First-principles data

Within r²SCAN+rVV10, the YGa₂(0001)/AlTi₄N₃(0001) interface, fit 2 is found to have an interfacial work of separation of 3.99 J/m^2, a shortest distance across the interface of 2.57 angstrom and a work function difference (YGa₂ minus AlTi₄N₃) of -0.152 eV. Within r²SCAN+rVV10, the Li(110)/NbAu₂(112̄0) interface, fit 2 is found to have an interfacial work of separation of 2.62 J/m^2, a shortest distance across the interface of 2.56 angstrom and a work function difference (Li minus NbAu₂) of -1.80 eV.